Mg3NiPt12 (P4/mmm)
functional: r²SCAN
states at Fermi level with spin-orbit coupling: 0.94 per eV per atom
cohesive energy with spin-orbit coupling: 4.93 eV/atom

RbPaCl6 (R-3m)
functional: r2SCAN + SOC
valence spin splitting: 0.00 meV
valence spin splitting coefficient α: 0.00 eV Å
conduction spin splitting: 0.00 meV
conduction spin splitting coefficient α: 0.00 eV Å

Sc2Si3Zn6 (P-62m)
functional: r²SCAN
interband ε2 (0.5 eV): 15
interband ε2 (0.75 eV): 27
interband ε2 (1 eV): 24
interband ε2 (1.25 eV): 28
interband ε2 (1.5 eV): 32
interband ε2 (2 eV): 31

C21H48N3NaZn (P1)
functional: r2SCAN+rVV10
volume: 8.3 Å³ per atom

La2NiO6Sc (P2_1/c)
functional: r2SCAN+U
magnetic moment: 0.00 μB per atom

Ba2LaMoO6 (C2/m)
functional: r2SCAN+U shifted to the HSE06 gap
calculated onset above band gap: 1.71 eV
onset of direct absorption at 10 per μm: 3.16 eV
direct absorption at 589 nm: 0.21 per μm
efficiency of an ideal solar cell 0.5 μm thick by direct absorption: 5.6 %

NbPd2Ru (Pmma)
functional: r²SCAN
nearest neighbours (Nb–Pd): 2.70 Å
nearest neighbours (Nb–Ru): 2.72 Å

CoNb4Ni (I422)
functional: r²SCAN
resistivity times mean free path along worst axis: 12.3 ×10⁻¹⁶ Ω m²

BaIr4Sn6 (I-42m)
functional: r²SCAN
elastic constant (C11): 225 GPa
elastic constant (C12): 58.4 GPa
elastic constant (C13): 73.1 GPa
elastic constant (C33): 254 GPa
elastic constant (C44): 68.7 GPa
elastic constant (C66): 13.3 GPa

B4TaTi (P6/mmm)
functional: r²SCAN
electrons per atom (filled shells, Ti 3d): 2.9
band centre from the Fermi level (filled shells, Ti 3d): -3.68 eV
electrons per atom (filled shells, Ta 5d): 3.9
band centre from the Fermi level (filled shells, Ta 5d): -4.96 eV
electrons per atom (filled shells, B 2p): 2.5
band centre from the Fermi level (filled shells, B 2p): -6.22 eV

Ba2(PO4)Br (P21/c)
functional: r²SCAN
volume: 21.6 Å³ per atom

Cs5PtO2Se (P4/mmm)
functional: r2SCAN+rVV10 shifted to the HSE06 gap
calculated onset above band gap: 1.11 eV
onset of direct absorption at 10 per μm: 2.63 eV
direct absorption at 589 nm: 0.023 per μm
efficiency of an ideal solar cell 0.5 μm thick by direct absorption: 5.2 %

Al7La2Ni (I4_1md)
functional: r²SCAN
nearest neighbours (Ni–Al): 2.36 Å
nearest neighbours (Al–Al): 2.57 Å
nearest neighbours (La–Al): 3.19 Å

Cs3NbS2Te2 (Fmm2)
functional: r2SCAN+rVV10 shifted to the HSE06 gap
refractive index at long wavelengths: 2.15
electronic permittivity: 4.63
refractive index at 589 nm: 2.38
birefringence at long wavelengths: 0.125
birefringence at 589 nm: 0.302
onset of direct absorption at 1 per μm: 2.45 eV

GaPt9Ti2 (P4/mmm)
functional: r²SCAN
electrons per atom (filled shells, Ti 3d): 2.7
band centre from the Fermi level (filled shells, Ti 3d): -3.27 eV
electrons per atom (filled shells, Pt 5d): 8.9
band centre from the Fermi level (filled shells, Pt 5d): -3.82 eV
electrons per atom (filled shells, Ga 4s): 1.3
band centre from the Fermi level (filled shells, Ga 4s): -7.07 eV

Hf4Ir7Ga6 (Im-3m)
functional: r²SCAN
mean Bader basin volume (Hf): 12.8 Å³
mean Bader basin volume (Ir): 20.0 Å³
mean Bader basin volume (Ga): 13.1 Å³

FeMg3O8Si2 (P2_1/c)
functional: r2SCAN+U
volume: 10.5 Å³ per atom

Ag8In4Ga (Pmm2)
functional: r²SCAN
electrons per atom (filled shells, Ag 4d): 9.8
band centre from the Fermi level (filled shells, Ag 4d): -5.17 eV
electrons per atom (filled shells, In 5s): 1.4
band centre from the Fermi level (filled shells, In 5s): -5.36 eV
electrons per atom (filled shells, In 5p): 2.2
band centre from the Fermi level (filled shells, In 5p): -3.41 eV

Nb2PtS6 (C2/m)
functional: r2SCAN+rVV10
bulk modulus: 49 GPa

C16H16 (P-4n2)
functional: r2SCAN+rVV10 shifted to the HSE06 gap
refractive index at long wavelengths: 1.83
electronic permittivity: 3.34
refractive index at 589 nm: 1.88
birefringence at long wavelengths: 0.218
birefringence at 589 nm: 0.252
Abbe number: 22

AuZn5Zr4 (C2/m)
functional: r²SCAN
permittivity at 633 nm (ε1): -1.4
permittivity at 633 nm (ε2): 16

PSe3TeY (P-1)
functional: r2SCAN+rVV10
field gradient Vzz (Y): -4.16 ×10²¹ V/m²
field gradient's asymmetry (Y): 0.76
field gradient Vzz (P): -1.30 ×10²¹ V/m²
field gradient's asymmetry (P): 0.28
field gradient Vzz (Te): 69.7 ×10²¹ V/m²
field gradient's asymmetry (Te): 0.07

B3CrW3 (Cmcm)
functional: r²SCAN
plasma frequency: 4.35 eV
rms Fermi velocity: 4.50 ×10⁵ m/s
resistivity times mean free path: 12.6 ×10⁻¹⁶ Ω m²
lowest plasma frequency: 4.30 eV
highest plasma frequency: 4.44 eV
resistivity times mean free path along best axis: 12.1 ×10⁻¹⁶ Ω m²

iron tungstate (Pbcn)
functional: r2SCAN+U
field gradient Vzz (Fe): 16.3 ×10²¹ V/m²
field gradient's asymmetry (Fe): 0.49
field gradient Vzz (W): -46.9 ×10²¹ V/m²
field gradient's asymmetry (W): 0.26

Au2InTe4 (I41/amd)
functional: r2SCAN+rVV10
field gradient Vzz (In): -7.33 ×10²¹ V/m²
field gradient's asymmetry (In): 0.00
quadrupole coupling size (In): 137 MHz
highest NQR line (In): 22.8 MHz
field gradient Vzz (Te): -25.2 ×10²¹ V/m²
field gradient's asymmetry (Te): 0.57

C6H10N4 (P2_1/c)
functional: r2SCAN+rVV10
electrons per atom (filled shells, C 2p): 2.6
band centre from the valence band top (filled shells, C 2p): -5.78 eV
electrons per atom (filled shells, H 1s): 0.5
band centre from the valence band top (filled shells, H 1s): -7.76 eV
electrons per atom (filled shells, N 2p): 4.0
band centre from the valence band top (filled shells, N 2p): -6.29 eV

FeIr3 (Pmmm)
functional: r²SCAN
states at the Fermi level: 0.87 per eV per atom

MoN2Sc (R-3m)
functional: r²SCAN
quadrupole coupling size (Mo): 1.96 MHz
highest NQR line (Mo): 0.582 MHz
field gradient Vzz (N): -0.24 ×10²¹ V/m²
field gradient's asymmetry (N): 0.18
quadrupole coupling size (N): 0.117 MHz
highest NQR line (N): 0.093 MHz

Ag2BaCl6Cs2 (C2/m)
functional: r2SCAN+rVV10
electron mass (at 4° from the normal to the bc plane): 0.42 m_e
electron mass (along b): 0.51 m_e
electron mass (at 4° from c): 0.58 m_e

Hf3Ir12Sc (P4/mmm)
functional: r²SCAN
absorption of a small sphere in water (400 to 700 nm): 12 μm²/μm³
absorption of a small sphere in water (700 to 1350 nm): 4.6 μm²/μm³

Ti3CrCo2 (Cmmm)
functional: r²SCAN
unscreened plasma energy of free electrons: 4.21 eV
least unscreened plasma energy over polarisations: 3.85 eV
lowest plasmon: 16.20 eV
sunlight absorbed by an opaque piece: 44 %
daylight through a 10 nm film: 19 %
width of hyperbolic range: 0.00 eV

ZnInGaTe4 (I-4)
functional: HSE06
calculated band gap: 1.87 eV